DFT results

PBEsol+D3 run on monoclinic BeMgCd2Te3Se [Cm] (remark: doubtful: it includes the strain energy of another functional's geometry) finished: ΔE_mix vs. P-42m BeMgCd2Te4 and P-42m BeMgCd2Se4 = 14.36 meV atom⁻¹
DFT-HSE06 run on orthorhombic BeMgCd2Te2Se2 [Cmm2] (remark: doubtful: it includes the strain energy of another functional's geometry) finished: ΔE_mix vs. P-42m BeMgCd2Te4 and P-42m BeMgCd2Se4 = 20.51 meV atom⁻¹